Simulation summary

| formula | space group | functional | remark | enthalpy of mixing ΔH_mix from the R3̄m end members In₃Se and Y₃Se [meV per atom] |
|---|---|---|---|---|
| Y7In2Se3 | C2/m | mBEEF | doubtful: it includes the strain energy of another functional's geometry | -314.4 |
| Y₄In₅Se₃ | C2/m, no. 12 | SevenNet-l3i5 (machine-learned potential) | doubtful: the cell and its end members may not have kept one structure | -433.7 |